{"compound": "gas-phase reaction Zr(NMe2)3(NEtMe) → Zr(NMe2)3 + NEtMe", "method": "CCSD(T)//PBE0-D3(BJ)", "remark": "not checked against measurements", "reaction enthalpy for bond cleavage at 298 K [kJ/mol]": 373.6}
{"compound": "wurtzite AlN with 33.3% Sc on the cation sublattice", "system": "(0001) growth plane, -3% biaxial strain, one quasi-random Al32Sc16N48 simulation cell, free of domain walls", "method": "r2SCAN meta-GGA", "remark": "not checked against measurements", "stress-form piezoelectric constant (e33) [C m⁻²]": 1.41, "stress-form piezoelectric constant (e31) [C m⁻²]": -0.77, "stress-form piezoelectric constant (e15) [C m⁻²]": -0.47, "e31,f [C m⁻²]": -1.42}
{"compound": "clean W(110)", "system": "reaction HfCp2Cl2 → HfC10H8Cl* + H* + H* + Cl* (in which further bonds part too; HfCp2Cl2 = dichlorobis(cyclopentadienyl)hafnium), at a gas pressure of 10 Pa, in a 1.13 nm² simulation cell", "method": "transition-state theory on r2SCAN+rVV10", "remark": "this method missed its lab check on sticking probabilities; other bonds change too; the saddle covers only part of the step; the saddle may be that of another motion; with estimated vibrations", "log10 of the rate constant of the reverse reaction in s⁻¹ at 250 °C": -23.2, "log10 of the reactive sticking coefficient at 250 °C": 0.0}
{"compound": "gaseous Si(allyl)Cl3⁺", "system": "doublet, cation of: (allyl)trichlorosilane", "method": "ωB97X-D3(BJ)", "shortest distance from the central silicon atom to a ligand carbon atom [Å]": 2.000, "center-to-ligand d_max(Si–C) [Å]": 3.548, "shortest distance from the central silicon atom to a ligand chlorine atom [Å]": 1.991, "center-to-ligand d_max(Si–Cl) [Å]": 2.003, "Cl–Si–Cl valence angle [degrees]": 113, "smallest Cl-Si-allyl angle [degrees]": 87}
{"compound": "ion-pair production in the gas phase (e + SnH2Cl2 → SnHCl2⁺ + H⁻ + e)", "method": "PBE0-D3(BJ)//ωB97X-D3(BJ)", "remark": "not checked against measurements", "reaction threshold energy from thermochemistry at 0 K [eV]": 10.56}
{"compound": "monolayer PtSe2 on a polar monolayer of α-In2Se3-type Ga2S3", "system": "1×1 on 1×1 cells, the polar layer strained to fit, the polar layer's dipole away from PtSe2, which lies on its sixfold side", "method": "HSE06 on r2SCAN+rVV10 geometries", "remark": "not checked against measurements", "energy of the valence band top at the Gamma point measured from the vacuum level above [eV]": -6.110, "VBM weight on layer 1 from the bottom [%]": 0.00, "VBM weight on layer 2 from the bottom [%]": 100, "conduction band minimum at Γ relative to the top vacuum level [eV]": -5.153, "CBM weight on layer 1 from the bottom [%]": 97, "CBM weight on layer 2 from the bottom [%]": 3}
{"compound": "scandium impurity at the CSL Σ5 (210)[001] symmetric tilt boundary in fcc copper", "system": "area per solute atom of 0.86 nm²", "method": "r2SCAN meta-GGA", "remark": "not checked against measurements", "segregation energy to the free surface, referenced to a substitutional solute in bulk Cu, most favourable site on either fracture surface (negative favours segregation) [eV]": -0.70}
{"compound": "isolated neutral Si–Cl diatomic system", "system": "lowest state found, referenced to the free atoms", "method": "scalar-relativistic ωB97M-V", "remark": "not checked against measurements", "pair interaction energy at an interatomic distance of 0.125 Å [eV]": 11901.2, "pair interaction energy at an interatomic distance of 0.15 Å [eV]": 8697.5, "pair interaction energy at an interatomic distance of 0.2 Å [eV]": 5034.6, "pair interaction energy at an interatomic distance of 0.25 Å [eV]": 3164.8, "pair interaction energy at an interatomic distance of 0.3 Å [eV]": 2140.5, "pair interaction energy at an interatomic distance of 0.35 Å [eV]": 1545.5}
{"compound": "tetragonal BaO3Ti", "system": "N substituting for O, 2c Wyckoff site, 2 Ti neighbors, mean distance 1.99 Å", "method": "r2SCAN meta-GGA", "remark": "the perfect host is probably unstable at 0 K", "QTAIM charge of the N atom with the defect in the +5 charge state [e]": 0.37, "QTAIM charge of the N atom with the defect in the +4 charge state [e]": 0.04, "QTAIM charge of the N atom with the defect in the +2 charge state [e]": -0.55, "QTAIM charge of the N atom with the defect in the 0 charge state [e]": -1.22, "QTAIM charge of the N atom with the defect in the -1 charge state [e]": -1.50}
{"compound": "amorphous Si3N4 surface with 4.3 NH2 nm⁻² and 4.3 NH nm⁻²", "system": "reaction [C2H3O2]* + HfCp(OMe)3 → OMe* + [C2H3O2]Hf(C5H5)(OMe)2 (HfCp(OMe)3 = (cyclopentadienyl)trimethoxohafnium) at a full inhibitor layer of acetic acid (bound by AcOH + NH2* → C2H3O2* + NH3; 4.3 per nm²), 1.16 nm² supercell", "method": "optB88-vdW//r2SCAN+rVV10", "remark": "not checked against measurements; a higher saddle may lie on the way; from a constrained structure, not a true saddle; its edge-sharing tetrahedra may be unusually reactive; one patch of a glass that a learned potential made; the slab has a lower form", "ΔE‡ relative to the separated reactants [eV]": 0.43, "activation energy E_a referenced to the adsorbed state [eV]": 1.41}
{"compound": "Se-substitutional Br in freestanding ML 2H-MoSe2", "method": "HSE06 hybrid DFT", "remark": "not checked against measurements", "neutral defect formation energy (solid bromine and solid selenium references) [eV]": 1.46}
{"compound": "atomic carbon overlayer on the silicon-terminated (210) face of TiSi (unit cell with b < c < a)", "system": "surface cell area 0.97 nm²", "method": "rev-vdW-DF2", "remark": "not checked against measurements; the surface itself rearranges; at best metastable in rev-vdW-DF2", "adlayer formation energy per adsorbate at 10.3/nm², with gaseous CH4 and H2 as reference states [eV]": 2.18}
{"compound": "Be-doped rock-salt MgO (4 Be replacing Mg in 16 formula units)", "system": "one quasi-random cell, (001) film clamped to the lattice of TiN, space group P1, pseudocubic axes a ≤ b", "method": "r2SCAN+rVV10", "remark": "this method missed its lab check; r2SCAN+rVV10 missed a lab check of how strain shifts anatase's soft mode", "frequency of the a-polarised soft phonon [1/cm]": 386, "soft-mode frequency (E ∥ b) [1/cm]": 264, "soft-mode frequency along the c axis [1/cm]": 442, "fraction of the a-axis ionic permittivity due to the soft mode": 0.14, "soft-mode share of the b-axis lattice permittivity": 0.07, "ratio of the soft-mode dielectric strength to the ionic permittivity along c": 0.10}
{"compound": "CuAl", "space_group": "C2/m", "system": "antisite disorder, long-range order parameter 0.50, where 1 is ordered and 0 random", "method": "DFT (PBEsol)", "remark": "not fully relaxed", "atomic RMSD from ideal lattice sites [Å]": 0.34, "largest principal strain against the perfect crystal at equal volume (in any cell, uncertain by up to 2 points) [%]": 1.5}
{"compound": "gas-phase reaction In(acnac)3 → In(acnac)2 + acnac", "system": "acnac: 4-methylamino-3-penten-2-onato", "method": "PBE0-D3(BJ)", "d_reactant(In-N), leaving ligand [Å]": 2.231, "d_reactant(In-O), leaving ligand [Å]": 2.181, "summed Wiberg-Mayer bond order to the departing ligand": 0.79, "Q_Bader(L), L = leaving ligand, reactant geometry [e]": -0.68, "unrelaxed electronic dissociation energy [kJ/mol]": 418}
{"compound": "clean a-HfO2 surface", "system": "butanethiol adsorbed, at a gas pressure of 10 Pa, in a 1.19 nm² simulation cell", "method": "transition-state theory on optB88-vdW//r2SCAN+rVV10", "remark": "not checked against measurements; one patch of a glass that a learned potential made", "log10 θ_mol,eq (fractional, non-reactive) at 250 °C": 0.0}
{"compound": "fluorinated (010)-oriented beta-phase Ga2O3, fluorine areal density 11.6×10¹⁴ cm⁻²", "system": "ligand transfer F* + SiCl4 → Cl* + SiFCl3, which hands Cl to a top Ga atom (originally bonded to 3 F and 2 O), 1.37 nm² surface cell", "method": "rev-vdW-DF2//r2SCAN+rVV10", "remark": "not checked against measurements; the ligand ends on another atom; the surface is metastable, as it has a lower form", "ΔE (separated reactants → separated products) [eV]": -0.81}
{"compound": "hexagonal GaN", "system": "interstitial H neighboring S substituting for N, charge 0, atom: S with 4 Ga at 2.24 to 2.35 Å, part of the defect", "method": "r2SCAN ΔSCF", "remark": "such values missed their lab check, which had only other elements", "ΔE_B(S 2p) relative to S_N (q = +1) [eV]": -0.56, "S 2p initial-state CLS vs. S_N (q = +1) [eV]": -0.52, "final-state contribution to the S 2p core-level shift relative to S on the N site in charge state +1 [eV]": -0.04}
{"compound": "oxygen vacancy in amorphous indium–zinc oxide (In:Zn atomic ratio 5:1)", "system": "174-atom supercell, sample 3", "method": "HSE06 + transition-state theory with r2SCAN prefactors", "remark": "a learned potential made the glass; not checked against measurements; corrected for the glass's own relaxation", "log10 of the defect diffusion coefficient in cm²/s for charge state +2 at 100 °C": -19.1, "log10 of the defect diffusion coefficient in cm²/s for charge state +2 at 200 °C": -15.2, "log10 of the defect diffusion coefficient in cm²/s for charge state +2 at 300 °C": -12.6, "log10 of the defect diffusion coefficient in cm²/s for charge state +2 at 400 °C": -10.8}
{"compound": "3C-GaP", "system": "W substituting for Ga, charge state +1, 2 unpaired electrons", "method": "r2SCAN meta-GGA", "off-center displacement of W [Å]": 0.01}
{"compound": "OH adsorbed on Rh(211) precovered with 7.5 O per nm²", "system": "1.07 nm² cell", "method": "rev-vdW-DF2", "remark": "this method missed its lab check on clean surfaces", "formation energy ΔE_f with respect to gaseous H2O and H2 [eV]": -0.09, "adsorption energy penalty vs. the clean surface (positive = weaker binding) [eV]": 0.49}
{"compound": "isolated neutral H–Mn diatomic system", "system": "lowest-lying state found, classical elastic scattering, repulsive part of the interaction, vs. relative kinetic energy", "method": "scalar-relativistic MP2", "remark": "not checked against measurements; less sure, as one determinant describes the pair poorly", "diffusion cross-section Q⁽¹⁾ at E = 100 eV [Å²]": 0.765, "diffusion cross-section Q⁽¹⁾ at E = 300 eV [Å²]": 0.353, "diffusion cross-section Q⁽¹⁾ at E = 1000 eV [Å²]": 0.119, "diffusion cross-section Q⁽¹⁾ at E = 3000 eV [Å²]": 0.0335}
{"compound": "amorphous In-Ga-Zn-O (In:Ga:Zn = 2:1:3)", "system": "In atom (neighbours O at 2.08, 2.09, 2.15, 2.20 and 2.32 Å; nearest metal Zn at 2.99 Å; 4.6 Å from the defect) at an O vacancy (charge +1; the missing O was bonded to 2 In and 2 Zn; nearest metals In at 1.8 Å, Zn at 1.8 Å, Zn at 2.4 Å, In at 2.4 Å and Zn at 3.7 Å)", "method": "HSE06 on r2SCAN geometries", "remark": "not checked against measurements; a learned potential made the glass; it may ionize in a larger cell; this method's Ga and In couplings were 30 to 70% too small in two measured radicals; the isotropic part lacks core polarization; this form is never the stable one in HSE06", "¹¹⁵In isotropic hyperfine coupling constant [MHz]": 133, "smallest-magnitude eigenvalue of the In-115 hyperfine matrix [MHz]": 130, "intermediate-magnitude principal value of the ¹¹⁵In hyperfine tensor [MHz]": 131, "principal ¹¹⁵In hyperfine coupling constant of greatest magnitude [MHz]": 138}
{"compound": "Si0.5Ge0.5(100)-(2×1) with one H per dimer atom, at an adsorbed HF amount of 2.4 nm⁻²", "system": "1.23 nm² surface cell", "method": "r2SCAN+rVV10", "remark": "a rebuilt layer, which a real surface needn't reach; from a provisional projection; one random arrangement of the alloy", "ICOHP(H-Ge), mean for added H bonded to 1 Ge [eV]": -5.95, "ICOBI-derived mean bond order of H–Ge bonds formed by added H having 1 Ge in the first coordination shell": 0.94}